Calculated properties

r2SCAN predicts that tetragonal La2Pb5Sn3 (space group #123) has a ρ_calc of 9.35 g/cc, a formation energy ΔEcp relative to the most competing phases of 14 meV atom⁻¹, an atomization energy per atom of 3.60 eV per atom and a DOS(EF) of 0.53 per eV per atom.
r2SCAN predicts that Os2Al2Si (space group I4mm) has a ρ_calc of 11.54 g/cc, a formation energy ΔEcp relative to the most competing phases of -48 meV atom⁻¹ and an atomization energy per atom of 6.21 eV per atom.
r2SCAN gives YbNi2 (space group Fd-3m) a ρ_calc of 10.85 g/cc and a DOS(EF) of 1.92 per eV per atom.
r2SCAN+rVV10 predicts that monoclinic KGe5P7 (space group #10) has a ρ_calc of 3.53 g/cc, a formation energy ΔEcp relative to the most competing phases of 40 meV atom⁻¹ and an atomization energy per atom of 3.65 eV per atom.
r2SCAN predicts that hexagonal Au2Ta12N11 (space group #194) has a ρ_calc of 15.60 g/cc, a formation energy ΔEcp relative to the most competing phases of 36 meV atom⁻¹, an atomization energy per atom of 7.37 eV per atom and a DOS(EF) of 0.06 per eV per atom.
r2SCAN gives orthorhombic Ti7Tl2Ga2B8 (space group #31) a ρ_calc of 6.86 g/cc, a formation energy ΔEcp relative to the most competing phases of 74 meV atom⁻¹, an atomization energy per atom of 5.62 eV per atom and a DOS(EF) of 0.30 per eV per atom.
r2SCANh gives triclinic PbLu15W7TcO48 (space group #1) a ρ_calc of 9.57 g/cc.
r2SCAN predicts that CdSiP2 (space group I-42d) has a ρ_calc of 3.97 g/cc, a formation energy ΔEcp relative to the most competing phases of -114 meV atom⁻¹ and an atomization energy per atom of 3.42 eV per atom. Measurements on CdSiP2 (I-42d) find a density of 4 g/cm³ (chalcopyrite).